First-principles data

Within r2SCAN+rVV10, a surface Hf atom (bonded to 6 O, and to N of the adsorbate; 1.9 Å below the adsorbate-free surface's top heavy atom) beside the adsorbed product of the step O-H* + SiH2(NEt2)2 → O-SiH2(NEt2)* + HNEt2 on hydroxylated (-111) surface of monoclinic HfO<sub>2</sub> (2.3 terminal OH/nm², 2.3 bridging OH/nm², 2.3 H<sub>2</sub>O/nm²) (adsorbed at an areal density of 0.76/nm²) (remark: the product may have lower forms) is found to have a shortest Hf-O bond distance of 2.05 angstrom, a d<sub>max</sub>(Hf–O) of 2.20 angstrom and a surface–adsorbate Hf–N bond length of 2.78 angstrom.